According to r2SCAN, CuLi8N3 in C2/m, monoclinic has an effective electron mass in the b direction of 0.28 m_0, a me* along [101] of 0.29 m_0 and an electron effective mass at 17° from [10−1] of 0.43 m_0. According to r2SCAN, Sr3As2O8 in R-3m, rhombohedral has an in-plane electron effective mass m*ab of 0.43 m_0 and a conduction-band effective mass along c of 0.44 m_0. At the r2SCAN+rVV10 level, Lu2Te3 in Fddd, orthorhombic shows an electron effective mass along a of 0.29 m_0, a conduction-band effective mass along c of 0.30 m_0 and an effective electron mass in the b direction of 0.36 m_0. According to r2SCAN, Ag3AuF6 in P21/c has an electron effective mass at 2° from [101] of 1.8 m_0, an effective electron mass in the b direction of 3.3 m_0 and an electron effective mass at 15° from [10−1] of 4.1 m_0. At the r2SCAN level, V2Mg3O8 in Cmce, orthorhombic shows a conduction-band effective mass along c of 4.5 m_0, an electron effective mass along a of 8.5 m_0 and an effective electron mass in the b direction of 18 m_0. At the r2SCAN+rVV10 level, SnSi2Te6 in C2/c, monoclinic shows an effective electron mass at 8° to the a direction of 0.15 m_0, an effective mass of electrons at an angle of 8° to the normal of the ab plane of 0.64 m_0 and an effective electron mass in the b direction of 1.6 m_0. At the r2SCAN+rVV10 level, Hf2MnNa2Se6 in C2/m, monoclinic shows an effective electron mass in the b direction of 0.47 m_0, a mn* at 6° to the bc-plane normal of 0.76 m_0 and a conduction-band effective mass at 6° from the c axis of 1.8 m_0. At the r2SCAN+rVV10 level, C5H3NO5 in C2/c, monoclinic shows an effective electron mass in the b direction of 4.8 m_0 and a conduction-band effective mass at 7° from the c axis of 29 m_0. At the r2SCAN level, PtPdBaO6 in P312, trigonal shows an in-plane electron effective mass m*ab of 1.4 m_0. At the r2SCAN level, RhCu3K2F12 in C2, monoclinic shows a conduction-band effective mass along c of 2.9 m_0. At the r2SCAN level, Ag4BaSe3 in Cmcm, orthorhombic shows an electron effective mass along a of 0.15 m_0, a conduction-band effective mass along c of 0.19 m_0 and an effective electron mass in the b direction of 0.40 m_0. At the r2SCAN level, AuRhS2O8 in C2/m, monoclinic shows an effective electron mass in the b direction of 0.73 m_0, an electron effective mass at 3° from [101] of 1.4 m_0 and an electron effective mass at 3° from [10−1] of 20 m_0. According to r2SCAN+rVV10, SnGeSe2 in Pmc21 has a conduction-band effective mass along c of 0.26 m_0, an effective electron mass in the b direction of 0.32 m_0 and an electron effective mass along a of 0.63 m_0. According to r2SCAN+rVV10, Tl2MnGaSe4 in I-4 has an in-plane electron effective mass m*ab of 1.9 m_0 and a conduction-band effective mass along c of 7.1 m_0. According to r2SCAN+rVV10, Ag2PoI4 in I4/m has an in-plane electron effective mass m*ab of 0.64 m_0 and a conduction-band effective mass along c of 2.2 m_0. According to r2SCAN+rVV10, C9H11IO3 in P-1 has an electron effective mass at 12° from [11−1] of 2.5 m_0, an electron effective mass at 2° from [1−10] of 4.9 m_0 and an electron effective mass at 10° from [111] of 15 m_0. At the r2SCAN+U+rVV10 level, MnSb2F12 in P-1, triclinic shows a conduction-band effective mass at 16° from the c axis of 0.75 m_0 and an effective mass of electrons in the plane perpendicular to that direction of 0.78 m_0. According to r2SCAN+rVV10, USc3Na4Te8 in R-3m, rhombohedral has an in-plane electron effective mass m*ab of 0.56 m_0 and a conduction-band effective mass along c of 1.1 m_0. At the r2SCAN+rVV10 level, C32H16Cl2GeN8 in P-1 shows an effective mass of electrons at an angle of 20° to the crystallographic b axis of 1.4 m_0, an effective mass of electrons at an angle of 19° to the normal of the ab plane of 2.7 m_0 and a mn* at 6° to the bc-plane normal of 16 m_0. According to r2SCAN+U, PbVWO6 in C2 has a mn* at 20° to the bc-plane normal of 4.2 m_0, an effective electron mass in the b direction of 4.5 m_0 and a conduction-band effective mass at 20° from the c axis of 7.0 m_0. At the r2SCAN level, NbBi2AgO6 in P21/c, monoclinic shows an effective electron mass in the b direction of 0.42 m_0, an electron effective mass at 7° from [10−1] of 0.44 m_0 and a mn* at 27° to the bc-plane normal of 0.95 m_0. According to r2SCAN+rVV10, ScLiRbBr5 in C2/c, monoclinic has a conduction-band effective mass at 2° from the c axis of 1.1 m_0, a mn* at 2° to the bc-plane normal of 10 m_0 and an effective electron mass in the b direction of 30 m_0. At the r2SCAN+rVV10 level, HfTeS4 in P2/m, monoclinic shows an effective electron mass in the b direction of 0.22 m_0, an effective electron mass at 5° to the a direction of 0.35 m_0 and an effective mass of electrons at an angle of 5° to the normal of the ab plane of 1.7 m_0. At the r2SCAN level, GaCrS3 in C2/c shows a mn* at 4° to the bc-plane normal of 2.2 m_0, an effective electron mass in the b direction of 3.0 m_0 and a conduction-band effective mass at 4° from the c axis of 5.2 m_0.